Calculated properties

We ran r²SCAN-D4/SMD//B3LYP-D4 with no outer waters on the aqueous conversion of [Zn(HO2)(H2O)5]⁺ (octahedral, singlet, ligand bound by 1 O, protonated at O) to [Zn(HO2)(H2O)4]⁺ (trigonal bipyramidal, singlet, ligand bound by 1 O, protonated at O) (balanced by liquid water; ligand, in any protonation state: peroxide) (remark: not checked against measurements) and found that its standard ΔG at 25 °C is 3.0 kJ mol⁻¹.

When the elementary step CH₂CHCCH₂O* + O* → CHCHCCH₂O* + OH* on Ru(101̄5) is calculated with harmonic transition-state theory on RPBE//rev-vdW-DF2, the log10 k_fwd (s⁻¹ per site, unit coverages) at 200 °C is -3.5, the log10 k_fwd (s⁻¹ per site, unit coverages) at 300 °C is -0.6, the log10 k_fwd (s⁻¹ per site, unit coverages) at 400 °C is 1.4 and the log10 of the reverse rate constant in s⁻¹ at 300 °C, per site at unit coverages is -0.5.

We ran r²SCAN+rVV10 in VASP on SiMe3(OH) adsorbed on Si(100)-(2×1), with one OH and one H on each dimer, and every OH on the same side of the row (molecularly adsorbed at 0.85 per nm²) (remark: not checked against measurements) and found that its adsorption energy, defined as E(adsorbate/surface) − E(surface) − E(free adsorbate) is -0.85 eV.

We ran CCSD(T)//PBE0-D3(BJ) on the gas-phase reaction Hf(MeCp)(OEt)3 → Hf(MeCp)(OEt)2 + OEt (remark: not checked against measurements) and found that its bond dissociation energy at 298 K (as an enthalpy) is 480.5 kJ mol⁻¹.

We ran r²SCAN on a substitutional S dopant in cubic diamond (C) (ground-state structure at each charge state q) and found that its relaxation volume at charge +1, Fermi level at the top of the valence band is 8.2 Å^3, its relaxation volume ΔV_rel of the +1 charge state, Fermi energy at the conduction band edge is 9.1 Å^3, its biaxial strain coefficient of the formation energy ((001) plane, tensile strain positive) in charge state +1, Fermi energy at the valence-band maximum is -414 meV/%, its dE_f/dε for uniaxial stress ∥ [110] (ε > 0 in tension, q = +1, EF = E_VBM, min. over orientations) is -227 meV/% and its upper limit over orientations of the formation energy vs. tensile strain slope, uniaxial stress along [110], charge +1, Fermi energy at the valence band edge is -181 meV/%.

We ran PBEsol + Landauer transport on Co at the Σ5 (210)[001] symmetric tilt grain boundary of Cu (fcc) (substitutional at Cu site, 3.5 solute atoms/nm²) (remark: the same calculation in r2SCAN missed its lab check on pure metals' clean boundaries; the solute hardly binds there; the solute's site lies off the boundary plane; the functionals differ widely on the added resistance; what a magnetic solute adds depends strongly on the functional) and found that its specific resistance, ↑ spin channel only is 0.338 fΩ m² and its spin-down specific resistance is 1.38 fΩ m².

When an In atom (bonded to 5 O; 3.90 Å from the defect) at an O vacancy holding two H (charge +2; as one H on metal and a hydroxyl; the missing O was bonded to 2 In, 1 Ga and 1 Zn; nearest metals Zn at 2.0 Å, Ga at 2.1 Å, In at 2.6 Å, In at 2.7 Å and Ga at 3.3 Å) in low-density non-crystalline InGaZnO₄ (mass density 4.75 g/cm³) is calculated with r²SCAN (remark: such values missed their lab check, which had only other elements; a learned potential made the glass; the sign means little, as η is near 1), the quadrupole coupling constant C_Q of ¹¹⁵In is -178 MHz and the η (EFG) is 0.99.

When Ti-alloyed polar Pca2₁ ZrO₂ with Ti on 6.25% of cation sites ((111) epitaxial film, biaxial strain of +3%, alloy modelled by one Zr₃₀Ti₂O₆₄ SQS, spatially uniform switching by oxygen transit through the metal planes, via Pbcm) is calculated with r²SCAN+rVV10 (remark: the polar phase is strongly distorted), the average relative displacement of anions and cations on polarization reversal is 0.858 Å and the effective anion charge averaged over the switching path is -2.03 e.

We ran CCSD(T)//ωB97X-D3(BJ) on the gas-phase electron-impact dissociative ionization Si₂F₆ + e⁻ → F⁺ + SiF₃SiF₂ + 2e⁻ (parent molecule: hexafluorodisilane) (remark: not checked against measurements) and found that its 0 K thermochemical threshold energy is 24.23 eV.

We ran r²SCAN-D4//ωB97X-D3(BJ) on the gas-phase ion-pair formation e⁻ + NBr → N⁺ + Br⁻ + e⁻ (remark: not checked against measurements) and found that its 0 K thermochemical threshold energy is 13.89 eV.

We ran HSE06 on r²SCAN geometries on an O atom (bonded to 2 Ga and 1 Zn; 2.78 Å from the defect) at interstitial H (charge -1; as H on metal; nearest metals Ga at 1.5 Å, Ga at 2.0 Å, Ga at 3.2 Å, Zn at 3.3 Å and Ga at 3.6 Å) in a-GaZnO (Ga:Zn = 5:1) (remark: such values missed their lab check; a learned potential made the glass; usually not the lowest form at this charge; includes a lasting rearrangement of the glass) and found that its electric quadrupole coupling constant C_Q of the O-17 nucleus is 5.06 MHz.

We ran r²SCAN with half a core hole on an O atom (neighbours Zn at 1.83 Å (which has 4 O), Zn at 1.91 Å (4 O), Zn at 1.92 Å (4 O)) in amorphous In-Ga-Zn-O (In:Ga:Zn = 1:1:2) (quenched sample no. 1, free of defects, convolved with a 1 eV broadening function, energies calibrated on the observed peak of ZnO) (remark: such values missed their lab check; a learned potential made the glass) and found that its O K-edge XAS peak position (5th of 5 peaks) is 546.8 eV.

When the complex formed by a substitutional C dopant and H in an interstitial position in diamond-cubic Ge (ground-state structure at each charge state q) is calculated with DD-r²SCAN, the (0/1−) thermodynamic transition level above the valence band edge is 0.44 eV, the dε(0/-1)/dP, referenced to the VBM is -29 meV/GPa and the pressure derivative of the (0/-1) level depth below the conduction-band minimum is 77 meV/GPa.

When oxygen incorporated interstitially at the asymmetric Σ75 (3 4̄ 0)/(2 1̄1 10) interface between CsCl-type NiAl grains misoriented by 52.2° (MLIP stability rank 17/141 (rank 1 most stable), solute coverage 0.81 atoms/nm²) is calculated with r²SCAN + Landauer transport (remark: this method missed its lab check on pure metals' clean boundaries; may depend on the cell's size; may not be converged), the increase in resistance-area product over the clean boundary is 0.043 fΩ m², the resistance-area product is 0.765 fΩ m², the average probability that an electron coming from the (3 4̄ 0) grain is reflected is 43.8 %, the average probability that an electron coming from the (2 1̄1 10) grain is reflected is 44.3 % and the G/A (Landauer) is 0.5761 ×10¹⁵ S/m².

We ran RPBE//r²SCAN+rVV10 on the etch step (*O)3Si(OH) + H2O(g) → (*O)2Si(OH)2 + *OH (H2O breaking the Si-O back bond) on amorphous SiO2 with 4.1 OH per nm² (at a site where one Si atom starts bonded to O at 1.60, O at 1.63, O at 1.64, O at 1.64 Å, 1.45 nm² cell) (remark: r2SCAN+rVV10 missed its lab check on barriers; a higher saddle may lie on the way; one patch of a glass that a learned potential made; one site of one small amorphous model; the surface is metastable, as it has a lower form) and found that its reaction barrier with respect to the adsorbed reactant is 1.65 eV, its saddle-point energy relative to the separated reactants is 1.41 eV and its reverse barrier is 2.01 eV.

When the reaction Al(CH3CH(CH2)CH3)Br* → AlBr* + CH3CH(CH2)CH3* on Al-terminated γ-TiAl(110) is calculated with harmonic transition-state theory on optB88-vdW//rev-vdW-DF2 (remark: the same calculation in rev-vdW-DF2 missed its lab check on barriers), the log10 kf(200 °C) in s⁻¹ is 7.8, the log10 kf(300 °C) in s⁻¹ is 8.6, the log10 kf(400 °C) in s⁻¹ is 9.1 and the log10 of the reverse rate constant in s⁻¹ at 300 °C, per site at unit coverages is 11.4.